When gaseous ZnH(NiPr2) (name: (diisopropylamido)hydridozinc) is calculated with r2SCAN-D4//ωB97X-D3(BJ) (remark: not checked against measurements), the vertical ionization energy is 7.25 eV and the adiabatic ionization energy is 7.03 eV.